At the RPBE//r2SCAN+rVV10 level, the reaction Hf(py)* + 4 F* → Hf vacancy + HfF4(py)(g) (py = pyridine) at a top Hf atom (originally bonded to 6 F) on glassy HfF₄ (A = 1.39 nm² per surface cell) (remark: not checked against measurements; one site of one small amorphous model) shows an energy cost of releasing the etch product from the surface into the gas phase of 0.77 eV.
At the r2SCAN+rVV10 level, the reaction Al(NH3)2* + 3 F* → AlF3(NH3)2(g) at the added Al atom (originally bonded to 5 F) on α-AlF₃(011̄2) with one extra AlF₃ formula unit (A = 1.92 nm² per surface cell) (remark: not checked against measurements; a state may be metastable) shows an energy cost of releasing the etch product from the surface into the gas phase of 3.67 eV.
According to RPBE//r2SCAN+rVV10, the reaction Al(CH3)* + 2 F* → Al vacancy + AlF2(CH3)(g) at a top Al atom (originally bonded to 3 O and 3 F) on fluorinated α-Al2O3(0001), with 15.3 F per nm² (1.37 nm² cell) (remark: not checked against measurements) has an energy cost of releasing the etch product from the surface into the gas phase of 1.05 eV.
At the HSE06-D3(BJ)//r2SCAN+rVV10 level, the reaction Co(acac)* + Cl* → Co vacancy + CoCl(acac)(g) at a top Co atom (originally bonded to 5 Cl) on (101̄4) CoCl₂ surface (A = 1.49 nm² per surface cell) (remark: not checked against measurements) shows an energy cost of releasing the etch product from the surface into the gas phase of 2.40 eV.
At the rev-vdW-DF2//r2SCAN+rVV10 level, the reaction ZnCl2(N2H4)* + 2 H* (on O) → Zn vacancy holding 2 H + ZnCl2(N2H4)(g) at a top Zn atom (originally bonded to 3 O) on clean wurtzite ZnO(101̄0) surface (A = 1.34 nm² per surface cell) (remark: not checked against measurements; a state may be metastable) shows an energy cost of releasing the etch product from the surface into the gas phase of 3.32 eV.
At the HSE06-D3(BJ)//r2SCAN+rVV10 level, the reaction In(C2H5)3* → In vacancy + In(C2H5)3(g) at a top In atom (originally bonded to 3 O and 3 F) on fluorinated In₂O₃(111) surface of the bixbyite phase at a F coverage of 3.4 nm⁻² (A = 1.78 nm² per surface cell) (remark: not checked against measurements; a state may be metastable) shows an energy cost of releasing the etch product from the surface into the gas phase of 1.50 eV.
At the rev-vdW-DF2//r2SCAN+rVV10 level, the reaction Al(HCOO)* + 2 F* → Al vacancy + AlF2(HCOO)(g) at a top Al atom (originally bonded to 4 F and 2 O) on glassy AlOF (reconstructed surface, 1.39 nm² cell) (remark: not checked against measurements; one site of one small amorphous model) shows an energy cost of releasing the etch product from the surface into the gas phase of 5.15 eV.
According to RPBE//r2SCAN+rVV10, the reaction Zr(Me2amd)* + 3 F* → ZrF3(Me2amd)(g) (Me2amd = N,N'-dimethylacetamidinate) at the added Zr atom (originally bonded to 6 F) on β-ZrF4(100) with one added ZrF4 unit (1.54 nm² cell) (remark: not checked against measurements) has an energy cost of releasing the etch product from the surface into the gas phase of -0.01 eV.
At the RPBE//r2SCAN+rVV10 level, the reaction Hf(Me2amd)* + 3 F* → Hf vacancy + HfF3(Me2amd)(g) (Me2amd = N,N'-dimethylacetamidinate) at a top Hf atom (originally bonded to 5 F and 1 O) on amorphous HfO₂ with 6.7 F/nm² (A = 1.19 nm² per surface cell) (remark: not checked against measurements; one patch of a glass that a learned potential made; the surface is metastable, as it has a lower form) shows an energy cost of releasing the etch product from the surface into the gas phase of 1.15 eV.
According to RPBE//r2SCAN+rVV10, the reaction Mg(NH3)* + 2 F* → Mg vacancy + MgF2(NH3)(g) at a top Mg atom (originally bonded to 5 F) on (110) MgF₂ surface (A = 1.58 nm² per surface cell) (remark: not checked against measurements) has an energy cost of releasing the etch product from the surface into the gas phase of 4.23 eV.
According to rev-vdW-DF2//r2SCAN+rVV10, the reaction ZrH4* → Zr vacancy + ZrH4(g) at a top Zr atom (originally bonded to already come out onto the surface, 6.4 Å from its site, and has 6 F) on fluorinated m-ZrO₂(1̄11) with 18.0 F/nm² (reconstructed surface, 1.33 nm² cell) (remark: not checked against measurements; includes a rearrangement of the surface; the surface has many rebuilt forms, and lower ones may exist; the surface is metastable, as it has a lower form) has an energy cost of releasing the etch product from the surface into the gas phase of 3.84 eV.
At the r2SCAN+rVV10 level, the reaction Ga(hfac)3* → Ga vacancy + Ga(hfac)3(g) at a top Ga atom (originally bonded to 5 F) on glassy GaF₃ (A = 1.39 nm² per surface cell) (remark: not checked against measurements; a state may be metastable; crowded by its periodic images; one site of one small amorphous model) shows an energy cost of releasing the etch product from the surface into the gas phase of 1.77 eV.
According to RPBE//r2SCAN+rVV10, the reaction Hf(NMe2)3* + F* → Hf vacancy + HfF(NMe2)3(g) at a top Hf atom (originally bonded to 6 F) on (100) HfF₄ surface (A = 1.52 nm² per surface cell) (remark: not checked against measurements; a state may be metastable) has an energy cost of releasing the etch product from the surface into the gas phase of -1.21 eV.
At the RPBE//r2SCAN+rVV10 level, the reaction ZnBr* + F* → Zn vacancy + ZnFBr(g) at a top Zn atom (originally bonded to 5 F) on (110) ZnF₂ surface (A = 1.65 nm² per surface cell) (remark: not checked against measurements) shows an energy cost of releasing the etch product from the surface into the gas phase of 1.23 eV.
At the rev-vdW-DF2//r2SCAN+rVV10 level, the reaction Ga* + 3 F* → Ga vacancy + GaF3(g) at a top Ga atom (originally bonded to 3 F and 2 O) on fluorinated beta-Ga₂O₃(010), 11.6 F/nm² (A = 1.37 nm² per surface cell) (remark: not checked against measurements; the surface is metastable, as it has a lower form) shows an energy cost of releasing the etch product from the surface into the gas phase of 3.98 eV.